DFT results

a free-standing (001) film of 4 cation layers cut from monoclinic (P21/c) ZrO2, with 2 × (O replaced by 2 F) on each face per 27 Å² cell by HSE06 on r2SCAN+rVV10 geometries (remark: not checked against measurements; the k-mesh can miss a band edge) -> electron affinity (from the bulk band edge, mean of both faces) 4.96 eV
an extra Cu atom in amorphous Na2Si2O5, charge -1, Fermi level at mid-gap, mean over cells' lowest sites by PBEsol on r2SCAN geometries (remark: not checked against measurements; a learned potential made the glass) -> solution energy (against bulk Cu) 3.53 eV, solution energy (against a free Cu atom) -0.54 eV
dissociative electron attachment to gas-phase YH₂(NH₂) producing YH₂⁻ and NH₂ by PBE0-D3(BJ)//ωB97X-D3(BJ) (remark: not checked against measurements) -> thermochemical threshold energy at 0 K 3.47 eV
TiSi₂ in Fddd, W diffusing interstitially, axes a < b < c by r2SCAN meta-GGA -> Bader charge of W (in the lowest state) 0.02 e, magnetic moment of W (in the lowest state) 0.0 μB, relaxation volume (in the lowest state) 21.2 Å³, shortest W-Si distance (in the lowest state) 2.51 Å, shortest W-Ti distance (in the lowest state) 2.54 Å